Ta2S5 (space group Cmmm) was studied in SevenNet-0 (machine-learned potential) (remark: doubtful: it relaxed to a cell whose proportions differ from the given one's by over 8%), where its lowest ω_opt(Γ) (< 0 if imaginary) equals -128.5 cm^-1.
AlIn2P2As (space group I-4m2) (under an applied pressure of 2 GPa) was studied in DFT (r2SCAN), where its lowest ω_opt(Γ) (< 0 if imaginary) equals 57.14 cm^-1, its lattice thermal conductivity at 300 K, averaged over x, y and z equals 22.86 W/(m K), its 300 K lattice thermal conductivity (LTC) transverse to the c axis equals 26.46 W/(m K) and its average lattice thermal conductivity of the isotopically pure crystal at 300 K equals 22.89 W/(m K).
CdKClBr2 (space group P2_1/m) was studied in r2SCAN+D3(BJ)-ATM, where its lowest ω_opt(Γ) (< 0 if imaginary) equals 43.33 cm^-1, its mean clamped-ion dielectric constant equals 3.127 and its static refractive index n(0) averaged over directions equals 1.768.
Within DFT (r2SCAN), AgNaF6 (space group R-3) (uniaxial strain ∥ [1-100]: +2%, transverse dimensions constant) is found to have a lowest ω_opt(Γ) (< 0 if imaginary) of 88.39 cm^-1, a mean clamped-ion dielectric constant of 2.662 and a static refractive index n(0) averaged over directions of 1.631.
Within DFT (r2SCAN), Ni2Ag2SnSb (space group P4mm) (on the lattice of Ag2Au2SnSb) is found to have a lowest ω_opt(Γ) (< 0 if imaginary) of -78.86 cm^-1.
Within DFT-PBEsol, CsKPdH2 (space group I4mm) is found to have a lowest ω_opt(Γ) (< 0 if imaginary) of 41.39 cm^-1.
Within hybrid DFT (HSE06), Zn3HgS2Se2 (space group Pm) ([100] axis strained uniaxially by +2%) is found to have a lowest ω_opt(Γ) (< 0 if imaginary) of 35.76 cm^-1.
Within DFT (LDA), ZnCd3O4 (space group P-43m) ((110)-plane biaxial strain: +1%) is found to have a lowest ω_opt(Γ) (< 0 if imaginary) of 73.73 cm^-1.
NbRu2Al (space group Fm-3m) (+0.5% uniaxial strain along [111]) was studied in DFT (r2SCAN), where its lowest ω_opt(Γ) (< 0 if imaginary) equals 201.8 cm^-1.
Within revPBE0, 15R-SiC (space group R3m) is found to have a lowest ω_opt(Γ) (< 0 if imaginary) of 169.7 cm^-1.
Within DFT-PBEsol, Hf2BSe (space group R3m) is found to have a lowest ω_opt(Γ) (< 0 if imaginary) of 134.4 cm^-1, a ρab (phonon-limited, 300 K) of 24.96 μΩ-cm, a 300 K lattice-scattering resistivity along c of 74.24 μΩ-cm, a λe-ph of 0.371 and a 300 K electron mean free path of 5.358 nm.
Within hybrid DFT (HSE06), PtCuCaSi2 (space group I-4m2) is found to have a lowest ω_opt(Γ) (< 0 if imaginary) of 93.43 cm^-1.
Within PET-OMat-S (machine-learned potential), MgCu2SnTe4 (space group P-42m) (remark: metallic, and in good metals electrons carry most of the heat; the lattice part leaves out scattering by electrons, so may be too high) is found to have a lowest ω_opt(Γ) (< 0 if imaginary) of 41.92 cm^-1, a lattice thermal conductivity at 300 K, averaged over x, y and z of 5.271 W/(m K), a 300 K lattice thermal conductivity (LTC) transverse to the c axis of 5.506 W/(m K), a c-axis component of the lattice thermal conductivity tensor at 300 K of 4.802 W/(m K) and an average lattice thermal conductivity of the isotopically pure crystal at 300 K of 5.360 W/(m K).
Within PET-OMAD-S (machine-learned potential), SnGe3C2 (space group P3m1) is found to have a lowest ω_opt(Γ) (< 0 if imaginary) of 75.54 cm^-1.
potassium hexafluoroosmate(V) (space group R-3) was studied in DFT-PBEsol, where its lowest ω_opt(Γ) (< 0 if imaginary) equals 47.67 cm^-1.
Within DFT (r2SCAN), PdRu2Hf3 (space group P4/mmm) is found to have a lowest ω_opt(Γ) (< 0 if imaginary) of 64.08 cm^-1.
AlScPAs (space group R3m) ((11-20)-plane biaxial strain: -1%) was studied in DFT (r2SCAN), where its lowest ω_opt(Γ) (< 0 if imaginary) equals 32.51 cm^-1, its mean clamped-ion dielectric constant equals 8.136 and its static refractive index n(0) averaged over directions equals 2.852.
Within hybrid DFT (HSE06), GaNi2Co (space group P4/mmm) ([001] axis strained uniaxially by -2%) (remark: doubtful) is found to have a lowest ω_opt(Γ) (< 0 if imaginary) of 155.1 cm^-1.
Hf3NbCN2 (space group I4mm) was studied in MACE-MPA-0 (machine-learned potential), where its lowest ω_opt(Γ) (< 0 if imaginary) equals 110.7 cm^-1.
Within Stillinger-Weber (force field), ZnHg3Te4 (space group Amm2) (under an applied pressure of 4 GPa) is found to have a lowest ω_opt(Γ) (< 0 if imaginary) of 38.11 cm^-1.
AgCo2Y (space group P4/mmm) was studied in DFT-PBEsol, where its lowest ω_opt(Γ) (< 0 if imaginary) equals 65.30 cm^-1.
Within DFT-PBEsol, Ir2Si (space group P-62m) is found to have a lowest ω_opt(Γ) (< 0 if imaginary) of -58.74 cm^-1.
Within rVV10, osmium tetroxide (space group I-42m) (under an applied pressure of 2 GPa) is found to have a lowest ω_opt(Γ) (< 0 if imaginary) of 132.2 cm^-1.
InPd2Au3 (space group P-6m2) was studied in DFT (r2SCAN), where its lowest ω_opt(Γ) (< 0 if imaginary) equals 34.83 cm^-1.
SrGa2H6 (space group R3m) was studied in HSE06+D3(BJ), where its lowest ω_opt(Γ) (< 0 if imaginary) equals -463.5 cm^-1.
Sc3CuP2Te2 (space group P-4m2) was studied in PET-OMat-S+D3(BJ) (machine-learned potential) (remark: doubtful: it relaxed to a cell whose proportions differ from the given one's by over 8%), where its lowest ω_opt(Γ) (< 0 if imaginary) equals -61.30 cm^-1.
Within AM05, Ga2AuLa (space group R-3m) is found to have a lowest ω_opt(Γ) (< 0 if imaginary) of 74.33 cm^-1.
Within DFT-PBEsol, Ti3Mn2Pd (space group P4/mmm) is found to have a lowest ω_opt(Γ) (< 0 if imaginary) of 82.69 cm^-1.
In the lab, unstrained Si3N4 (amorphous) shows an electronic permittivity of 3.8 and a refractive index of 2 (transparent range). Within DFT (r2SCAN), γ-silicon nitride (space group Fd-3m) (+5.4% [001]/[110] shear strain) is found to have a lowest ω_opt(Γ) (< 0 if imaginary) of 310.5 cm^-1, a mean clamped-ion dielectric constant of 4.928 and a static refractive index n(0) averaged over directions of 2.220.
Within CHGNet 0.3.0 (machine-learned potential), SnIn2MgAs4 (space group I-42m) ((001)-plane biaxial strain: +1%) is found to have a lowest ω_opt(Γ) (< 0 if imaginary) of 23.25 cm^-1.
CuAl2Se3Br (space group Cm) was studied in DFT-PBEsol, where its lowest ω_opt(Γ) (< 0 if imaginary) equals 44.09 cm^-1.
GaPd2Sr (space group R-3m) was studied in DFT-PBEsol, where its lowest ω_opt(Γ) (< 0 if imaginary) equals 77.57 cm^-1, its ρab (phonon-limited, 300 K) equals 8.786 μΩ-cm, its 300 K lattice-scattering resistivity along c equals 41.26 μΩ-cm, its λe-ph equals 0.365 and its 300 K electron mean free path equals 9.537 nm.